formula; symmetry; case; theory; remark; result
β-Ga2O3; C2/m, monoclinic; zinc-vacancy pair (Zn_Ga–V_O), lowest formation energy configuration for each q; hybrid DFT (HSE06); "its two charges lie on unlike sites or axes; not checked against measurements"; "transition level above valence band (+1/-1) 3.17 eV; pressure coefficient of the transition level's height above the valence band (+1/-1) -13 meV/GPa; pressure coefficient of the transition level's depth below the conduction band (+1/-1) 59 meV/GPa"
substitutional Sb on the Se site in a freestanding pentagonal PdSe2 monolayer; -; -; hybrid DFT (HSE06); such values missed their lab check; "transition level above valence band (+1/0) -0.03 eV; transition level below conduction band (+1/0) 2.24 eV; transition level relative to the vacuum level (+1/0) -6.00 eV; transition level above valence band (0/-1) 1.24 eV; transition level below conduction band (0/-1) 0.97 eV; transition level relative to the vacuum level (0/-1) -4.74 eV"
monoclinic HfO2; P21/c; La on Hf's site next to W on Hf's site, in its lowest form at each charge; hybrid DFT (HSE06); not checked against measurements; "transition level above valence band (+1/0) 3.10 eV; pressure coefficient of the transition level's height above the valence band (+1/0) -2 meV/GPa; pressure coefficient of the transition level's depth below the conduction band (+1/0) 2 meV/GPa"
stibnite Sb2S3; Pnma, orthorhombic; boron-on-antimony substitution, 4c Wyckoff site, 6 S neighbors, mean distance 2.84 Å; hybrid DFT (HSE06); a lower state may be missing; "transition level above valence band (0/-2) 1.42 eV; transition level below conduction band (0/-2) 0.42 eV"
corundum (Al2O3); -; lead-on-aluminum substitution, spin magnetic moments of 0 and 1 μB in charge states +1 and 0, respectively; DFT (r2SCAN); this method missed its lab check; "transition level above valence band (+1/0) 3.29 eV; transition level below conduction band (+1/0) 3.86 eV"
magnesium zinc selenide (MgZn3Se4); P-43m, cubic; hydrogen at an interstitial site, chemically ordered alloy; DD-RSH-CAM; "a lower state may be missing; this method missed its lab check"; "transition level above valence band (+1/-1) 2.16 eV; transition level below conduction band (+1/-1) 1.21 eV"
hafnium zirconium oxide (HfZrO4); Cmmm, orthorhombic; rhenium-on-zirconium substitution; hybrid DFT (HSE06); "spin-orbit coupling matters here, and is left out; less sure for a partly filled d or f shell; the host's gap may be too narrow"; "transition level above valence band (+3/+2) 1.68 eV; transition level below conduction band (+3/+2) 3.68 eV; transition level above valence band (+2/+1) 2.18 eV; transition level below conduction band (+2/+1) 3.18 eV; transition level above valence band (+1/0) 2.50 eV; transition level below conduction band (+1/0) 2.86 eV"
β-Si3N4; -; aluminum-carbon pair (Al_Si–C_Si), spin magnetic moments of 1 and 0 μB in charge states -2 and -3, respectively; HISS; "the pair isn't bound at some charges; this method missed its lab check"; "transition level above valence band (-2/-3) 5.29 eV; transition level below conduction band (-2/-3) 1.34 eV"
an extra Zn atom in amorphous Y2O3; -; mean over cells' lowest sites; DFT (r2SCAN); "not checked against measurements; a learned potential made the glass"; transition level above valence band (+2/0) 2.89 eV
α-As2Te3; -; platinum at an interstitial site; r2SCAN+rVV10 with HSE06 band edges; "a lower state may be missing; spin-orbit coupling matters here, and is left out; less sure for a partly filled d or f shell; a charge may not be stable; this method missed its lab check"; "transition level above valence band (+4/+3) 0.03 eV; transition level below conduction band (+4/+3) 0.73 eV; transition level above valence band (+3/+2) 0.20 eV; transition level below conduction band (+3/+2) 0.57 eV; transition level above valence band (+2/0) 0.20 eV; transition level below conduction band (+2/0) 0.56 eV"
Ge-I; -; carbon-vacancy pair (C_Ge–V_Ge), lowest formation energy configuration for each q; hybrid DFT (HSE06); the spin is unsure; "transition level above valence band (-1/-2) 0.46 eV; pressure coefficient of the transition level's height above the valence band (-1/-2) -4 meV/GPa; pressure coefficient of the transition level's depth below the conduction band (-1/-2) 54 meV/GPa"
w-AlN; -; hafnium-vacancy pair (Hf_Al–V_N), lowest formation energy configuration for each q; DFT (r2SCAN); not checked against measurements; "transition level above valence band (+1/0) 2.76 eV; pressure coefficient of the transition level's height above the valence band (+1/0) 2 meV/GPa; pressure coefficient of the transition level's depth below the conduction band (+1/0) 40 meV/GPa"